Task: estimate the r2SCAN+rVV10//rev-vdW-DF2 result for the reaction WBr5(g) + 5/3 Al(CH3)3(g) → W(s) + 5/3 AlBr3(g) + 5/2 C2H6(g) (remark: this method missed its lab check, putting depositions too far uphill).
Answer: ΔE_elec of reaction -5.84 eV, ΔrG at 200 °C, pi = 1 bar for every gas -6.08 eV, ΔrG at 300 °C, pi = 1 bar for every gas -6.16 eV and ΔrG at 400 °C, pi = 1 bar for every gas -6.23 eV

Q: What does PBEsol ΔSCF on r2SCAN+rVV10 geometries give for an F atom (bonded to Mo; accepting an H bond from N, accepting an H bond from O; one of 4 alike) of intact adsorbed MoF6 on aminated (001) surface of monoclinic HfO2 with 3.8 bridging NH2 and 3.8 bridging OH groups per nm² (adsorbed at a surface density of 0.95 × 10¹⁴ per cm²) (remark: its lab check passed, but had no case like this; the surface is metastable, as it has a lower form; at best metastable, as a reacted form is lower)?
A: The F 1s binding energy (referenced to the vacuum level of the adsorbate-free surface, calibrated to one measured line) is 689.48 eV.